Calculated properties

With r²SCAN+rVV10//rev-vdW-DF2, we obtain for splitting of chemisorbed N(CH3)2 into adsorbed CH3NCH2 and a hydrogen adatom on Si-terminated NbSi2(10-12) (remark: the same calculation in rev-vdW-DF2 missed its lab check) an activation barrier from the adsorbed reactant of 1.52 eV.